{"compound": "Cu1 Hf1 S4 Sc1", "space_group": "Imma, #74", "system": "As_S center (next to 1 Cu, 1 Hf and 2 Sc), 1 of 16 replaced", "method": "MS-PBEl", "remark": "doubtful: it includes the strain energy of another functional's geometry", "substitution energy [eV]": 2.58}
{"compound": "Sn3Ge3Si4", "space_group": "Cm", "system": "Al substituting for Ge (next to 1 Ge, 1 Si and 2 Sn), 1 in 9", "method": "DFT-LDA", "remark": "doubtful: it includes the strain energy of another functional's geometry", "substitution energy [eV]": 0.40}
{"compound": "Co1 Cu3 Ti4", "space_group": "P4mm, #99", "system": "Cd_Cu center (next to 2 Co, 6 Cu and 6 Ti), 1 of 12 replaced", "method": "DFT (r2SCAN)", "substitution energy [eV]": 0.57}
{"compound": "Mg1 Pd7 Te2", "space_group": "Fmmm, #69", "system": "Br_Te center, 1 of 6 replaced", "method": "DFT (r2SCAN)", "substitution energy [eV]": 1.05}
{"compound": "Ba1 S1 Se2", "space_group": "P-42_1m, #113", "system": "Rb_Ba center, 1 of 8 replaced", "method": "hybrid DFT (HSE06)", "remark": "doubtful: it includes the strain energy of another functional's geometry", "substitution energy [eV]": 3.38}
{"compound": "Cd5 S6 Zn1", "space_group": "Pm, #6", "system": "Al_Cd center (site 1 of 5), 1 of 20 replaced", "method": "DFT-LDA", "remark": "doubtful: it includes the strain energy of another functional's geometry", "substitution energy [eV]": 0.03}
{"compound": "Nb5 P8 Ta3", "space_group": "Cm, #8", "system": "Bi_P center (site 4 of 8), 1 of 16 replaced", "method": "mBEEF", "remark": "doubtful: it includes the strain energy of another functional's geometry", "substitution energy [eV]": 3.84}
{"compound": "zirconium dioxide", "space_group": "P4_2/nmc, #137", "system": "Sn_Zr center, 1 of 16 replaced", "method": "optB86b-vdW", "remark": "doubtful: it includes the strain energy of another functional's geometry", "substitution energy [eV]": 5.88}
{"compound": "As1 B5 N2 P2", "space_group": "I-4m2, #119", "system": "Al_B center (next to 2 N), 1 of 25 replaced", "method": "DFT (r2SCAN)", "substitution energy [eV]": -0.29}
{"compound": "hexagonal close-packed silver", "system": "Pb_Ag center, 1 of 36 replaced", "method": "optB88-vdW", "remark": "doubtful: it includes the strain energy of another functional's geometry", "substitution energy [eV]": 0.30}
{"compound": "Bi1 F4 Li1", "space_group": "I4_1/a, #88", "system": "S_F center, 1 of 16 replaced", "method": "DFT (r2SCAN)", "substitution energy [eV]": 5.38}
{"compound": "C1 Ni6 Zn2", "space_group": "Fm-3m, #225", "system": "Ag_Zn center, 1 of 8 replaced", "method": "OFR2", "remark": "doubtful: it includes the strain energy of another functional's geometry", "substitution energy [eV]": 1.53}
{"compound": "A15 triniobium aluminide", "system": "Ag_Nb center, 1 of 24 replaced", "method": "DFT (PBEsol)", "substitution energy [eV]": 0.24}
{"compound": "Ba5 S1 Se4", "space_group": "Immm, #71", "system": "P_Se center (site 2 of 2), 1 of 20 replaced", "method": "optB88-vdW", "remark": "doubtful: it includes the strain energy of another functional's geometry", "substitution energy [eV]": 3.25}
{"compound": "Li1 Lu1 S2", "space_group": "R-3m, #166", "system": "N_S center, 1 of 14 replaced", "method": "DFT (r2SCAN)", "substitution energy [eV]": 3.64}
{"compound": "AlSe", "space_group": "P63mc", "system": "Br substituting for Se (site 4 of 4), 1 in 24", "method": "rVV10", "substitution energy [eV]": 0.94}